DFT results

We ran HSE06 on Co substituting for Cu in Cu6GaO8 (I4/mmm) (1 in 12) (remark: doubtful: the cell isn't fully relaxed) and found that its density of states within about 0.4 eV of the Fermi level is 0.002 states/eV per atom, its net spin moment of the cell is 4 μB and its largest spin moment on one atom is 1.750 μB.
We ran AM05 on a neutral vacancy on the Pt sublattice (site 3 of 4) in La2MnPt9 intermetallic (No. 123) (supercell of 24 atoms) and found that its density of states within about 0.4 eV of the Fermi level is 0.687 states/eV per atom, its spin polarisation near the Fermi level is 12.32 %, its net spin moment of the cell is 8.722 μB and its largest spin moment on one atom is 3.809 μB.
When an Y3GeC(100) slab (No. 63) (thickness t = 5.5 Å) is calculated with PBEsol, the density of states within about 0.4 eV of the Fermi level is 0.797 states/eV per atom.
When a Ru-for-Nb substitution in ferroelectric lithium niobate (No. 161) (1 out of 8) is calculated with r2SCAN, the calculated widest gap near the Fermi level is 1.443 eV and the calculated gap between filled and empty levels is 1.443 eV. Experiment gives undoped LiNbO3 (R3c) a band gap of 4.19 eV (ultraviolet reflectivity).
When Ti4Ru intermetallic (No. 166) is calculated with HSE06, the calculated band gap is 0.0 eV.
We ran r2SCAN on a neutral vacancy on the Al sublattice (site 3 of 8) in Al8PAs5Sb2 (No. 8) (supercell of 32 atoms) and found that its mean outward shift of the defect site's first shell of neighbours is 0.037 Å and its largest shift of a host atom is 0.203 Å.
We ran r2SCAN on a neutral vacancy on the O sublattice (site 2 of 3) in strontium calcium iron oxide Sr3CaFe4O12 (No. 123) (supercell of 40 atoms) and found that its mean outward shift of the defect site's first shell of neighbours is 0.094 Å and its largest shift of a host atom is 0.144 Å.
We ran PBEsol on the (100) surface of Ta2AuAl (I4/mmm) (9.7 Å film) and found that its surface energy is 2.4 J/m2.
We ran AM05 on the (110) surface of Nb2W2Mo intermetallic (No. 42) (thickness t = 7.8 Å) and found that its work function is 3.6 eV.
When the (11-20) surface of strontium copper arsenide SrCuAs (No. 187) (thickness t = 6.2 Å) is calculated with r2SCAN, the ionization energy is 3.5 eV.
When the (001) surface of vanadium platinum boride VPtB (No. 63) (thickness t = 10.2 Å) is calculated with r2SCAN, the density of states within about 0.2 eV of the Fermi level is 0.742 states/eV per atom.
We ran PBEsol on LaRh intermetallic (No. 11) and found that its density of states within about 0.4 eV of the Fermi level is 0.511 states/eV per atom, its shear modulus (Hill average) is 20.02 GPa, its Young's modulus (Hill average) is 55.68 GPa, its Poisson's ratio (Hill average) is 0.391, its longitudinal speed of sound in a polycrystal is 3.547 km/s and its transverse speed of sound in a polycrystal is 1.502 km/s.
We ran r2SCAN on Pd3In (Pm-3m) and found that its density of states within about 0.4 eV of the Fermi level is 0.713 states/eV per atom.
When a neutral Bi-on-Fe antisite in FeBiO4 (I41md) (36-atom cell) is calculated with HSEsol (remark: doubtful: the cells may be in different spin or electronic states, so their differences needn't come from the stated change), the net spin moment of the cell is 16.08 μB and the largest spin moment on one atom is 4.062 μB.
When the (001) surface of Ru5PdGa6 intermetallic (No. 71) (thickness t = 12.7 Å) is calculated with r2SCAN, the surface energy is 1.9 J/m2.
We ran PBEsol+SOC on a (0001)-oriented slab of TiCo3 intermetallic (thickness ≈ 8 Å, Pt substituted for the outermost Ti) (remark: doubtful) and found that its work function is 5.1 eV.
We ran PET-OMat-S (machine-learned potential) on the copper iridium sulfide CuIrS2 (No. 166) and found that its energy of formation is -0.3 eV/atom.
We ran HSE06 on Si5CGe4 (No. 8) and found that its density of states within about 0.4 eV of the Fermi level is 0.027 states/eV per atom.
When a neutral vacancy on the Mg sublattice (next to 10 Mg and 2 Y) in Mg14YMn intermetallic (No. 187) (supercell of 32 atoms) is calculated with HSE03 (remark: doubtful: the result may have an error that comes from the set-up or the analysis), the largest spin moment on one atom is 4.540 μB.
We ran MS0 on 2H-niobium diselenide (No. 194) and found that its density of states within about 0.4 eV of the Fermi level is 0.696 states/eV per atom.
When GaBN2 (Amm2) is calculated with rev-vdW-DF2, the mean electron mass is 0.56 m_e.
We ran r2SCAN on the (100) surface of WAg intermetallic (No. 67) (thickness t = 7.9 Å) and found that its work function is 4.0 eV.
We ran r2SCAN on a S-for-Te substitution in hafnium telluride Hf3Te (No. 1) (1 out of 8) and found that its substitution energy is -1.2 eV.
We ran r2SCAN on a Sn-for-Al substitution (next to 2 Al, 4 B and 8 Fe) in iron aluminum boride Fe4Al3B2 (No. 123) (1 out of 12) and found that its density of states within about 0.4 eV of the Fermi level is 0.428 states/eV per atom.
When a neutral vacancy on the Sb sublattice (site 2 of 2) in Al5Sb3Te3 (No. 25) (supercell of 44 atoms) is calculated with r2SCAN, the calculated widest gap near the Fermi level is 0.600 eV and the calculated gap between filled and empty levels is 0.600 eV.
When Mg substituting for Sn in Ca3Al4Sn2 (P31m) (1 in 6) is calculated with r2SCAN, the density of states within about 0.4 eV of the Fermi level is 0.353 states/eV per atom.
We ran HSE06 on the (10-11) surface of FeNi6 intermetallic (No. 148) (thickness t = 8.2 Å) and found that its net moment is 1.2 μB/atom.
When a S-for-Br substitution in BaH5O3Br (No. 129) (1 out of 4) is calculated with r2SCAN+D3(BJ), the lattice constant a is 4.548 Å, the lattice constant c is 11.62 Å, the mean distance from the doped site to its 18 nearest neighbours is 3.580 Å and the change in volume per atom is -0.802 %.
When a sheet of BaPb2C2O6F2 (R-3m) (1 layer) is calculated with BEEF-vdW, the calculated smallest direct gap is 3.557 eV.
We ran HSE12s on the (10-10) surface of yttrium ruthenium antimonide Y6RuSb2 (No. 189) (thickness t = 14.1 Å) and found that its calculated band gap is 0.0 eV.
When the (010) surface of calcium lanthanum tantalum oxide Ca2LaTaO6 (No. 12) (thickness t = 8.8 Å) is calculated with HISS (remark: doubtful: the cells may differ in a second way, such as a distortion that only some of them made, so their differences needn't come from the stated change), the electron affinity is 3.2 eV.
We ran PBEsol on a Ge-for-Al substitution in Sr2CaPt7Al2 intermetallic (No. 12) (1 out of 6) and found that its density of states within about 0.4 eV of the Fermi level is 0.389 states/eV per atom.